Simulation summary

Within r2SCAN meta-GGA, Ta at the coincidence interface of Cu(111) with Ta-terminated WC-type TaN(0001) (solute at its lowest-energy site, one per 0.66 nm², with TaN strained -0.6% and -0.6% to fit a 4:3 surface-cell match at 30° rotation) (remark: an idealized interface, with no sites tried inside the TaN) is found to have a minimum Ta-Cu distance from the solute of 2.48 Å, a shortest Ta-Ta distance from the solute of 2.62 Å, a Bader partial charge of the Ta impurity atom of 0.87 e, a local magnetic moment of the Ta solute from Hirshfeld analysis of 0.00 Bohr magnetons and a Ta solute Voronoi volume of 13.6 Å3.